formula  symmetry  case  functional  remark  result
Hf2V2CN3  C2/m, #12  under biaxial strain of +2% in the (100) plane  DFT-r2SCAN  -  lattice constant a 10.18 Å; lattice constant b 3.156 Å; lattice constant c 5.413 Å; density 9.939 g/cm³; mean distance to the nearest neighbour 2.092 Å; shortest distance from V to its first shell of neighbours 2.028 Å
Ni6BSi2  P-62m, #189  -  DFT-PBE  -  energy of formation -0.48 eV per atom
1T-PtSe2  P-3m1  -1.2% uniaxial strain along [1-100]  r2SCAN+D3(BJ)-ATM  doubtful: it relaxed to a cell whose proportions differ from the given one's by over 8%  energy relative to the unstrained cell 1.109 meV/atom; uniaxial stress, positive in tension -1.435 GPa
zinc germanium dinitride  P3m1, #156  under biaxial strain of +0.75% in the (0001) plane  DFT-PBEsol  -  lattice constant a 3.196 Å; lattice constant c 5.270 Å; density 5.915 g/cm³; mean distance to the nearest neighbour 1.879 Å; longest distance from N to its first shell of neighbours 2.077 Å; strain normal to the (0001) plane -0.363 %
SnGeSi2O8  C2, #5  -  DFT-r2SCAN  -  lattice constant a 7.114 Å; lattice constant b 7.090 Å; lattice constant c 7.185 Å; density 3.442 g/cm³; mean distance to the nearest neighbour 1.660 Å; β of the conventional cell 90.11 °
ordered Hf0.25Ti0.75O2  Immm, #71  -  MACE-MPA-0 (machine-learned potential)  -  lowest optical phonon at the zone centre (negative if imaginary) -127.7 cm⁻¹
AsB3O6  C2, #5  -  DFT-PBEsol  -  density 3.088 g/cm³; mean distance to the nearest neighbour 1.415 Å; lattice constant c 6.294 Å; β of the conventional cell 105.3 °; mean distance from the As site to its 6 nearest neighbours 2.238 Å
Mn3Pt  P6_3/mmc, #194  +3% uniaxial strain parallel to [1-100]  DFT (LDA)  -  mean transverse strain -0.745 %
ordered Sn0.5Ge0.5S2  -  free-standing 2D crystal, ε_yy = +2%, other strain components zero, y in-plane and ⊥ shortest lattice vector  MS2  -  electron affinity 5.62 eV
Si5Ge2Sn3  Cm  +2% biaxial strain in the (001) plane  GFN1-xTB (tight binding)  -  volume 25.6 Å³ per atom
Al2NP  R3m, #160  ordered, space group Pm, 50% unlike pairs  DFT-r2SCAN  doubtful: it includes the strain energy of another functional's geometry  energy relative to the R3m order 0.005 meV/atom
Ir2CoNi5Si8  Pm, #6  +1% uniaxial strain parallel to [010]  DFT-PBE  -  longest distance from Co to its first shell of neighbours 2.860 Å; mean transverse strain -0.400 %